Computed values

r2SCAN+rVV10 gives Pb₃RaBr₈ (Pm3̄m, No. 221) a max. NQR freq. (Br) of 33.0 MHz.
r2SCAN predicts that V₄Gd₃LaO₁₆ (C222, No. 21) has a hole mass along the b-axis of 3.5 m_e, a c-axis hole mass mh,c of 4.1 m_e and a hole effective mass along a of 7.5 m_e.